MACE-MPA-0 (machine-learned potential) run on Ba2La2O5 (C2/m), on the lattice of Ba2Y2O5 finished: lowest ω_opt(Γ) (< 0 if imaginary) = 93.21 1/cm